- KCoVSe3 [P21/m]: DFT (r2SCAN) electron effective mass 14.00 m0
- Nd-Ni-Cd compound NdNi4Cd [F-43m, #216]: DFT (r2SCAN) bulk elastic modulus 136 GPa
- ordered Ba0.5Sr0.5Pd [Amm2, #38]: DFT (r2SCAN) d_NN(Pd–Pd) 2.81 angstrom, nearest-neighbour Sr–Pd distance 3.20 angstrom, nearest-neighbour Ba–Pd distance 3.27 angstrom
- AgGe2S6Y [C2/c, #15]: r2SCAN+SOC spin splitting of the valence band 0.00 meV, linear-in-k valence-band spin-splitting parameter 0.00 eV Å, conduction-electron spin splitting 0.00 meV, linear spin-splitting coefficient of the conduction band 0.00 eV Å
- Pd-Cu-Sn compound Pd9Cu2Sn [P4/mmm, #123]: DFT (r2SCAN) Pd 4d projected DOS at the Fermi level (states/eV per Pd atom) 0.97, Cu 3d projected DOS at the Fermi level (states/eV per Cu atom) 0.17, Sn 5s projected DOS at the Fermi level (states/eV per Sn atom) 0.14, Sn 5p projected DOS at the Fermi level (states/eV per Sn atom) 0.19
- ordered In0.5Al0.5Te [I4/mcm, #140]: r2SCAN+rVV10 average Bader charge of In 0.54 e, average Bader charge of Al 1.97 e, average Bader charge of Te -1.26 e
- calcium manganese chloride CaMn3Cl8 [R-3m, #166]: r2SCAN+U+rVV10 occupation n_3d per Mn atom 5.2, occupied Mn 3d band center relative to the valence band maximum -2.75 eV, occupation n_3p per Cl atom 5.7, occupied Cl 3p band center relative to the valence band maximum -2.36 eV
- Br2CdCu2I2 [P2, #3]: r2SCAN+rVV10 electron effective mass 0.26 m0